Simulation summary

According to HSE06, the monoclinic RbAgInCl<sub>6</sub> (100) surface (C2) (t<sub>film</sub> = 13.8 Å) (remark: doubtful: the gap is so narrow that the bands may be crossed or inverted) has a calculated minimum direct energy gap of 0.117 eV. At the r²SCAN level, Lu2MoO6 (I-42m) shows a formation energy from the elements of -3.11 eV per atom.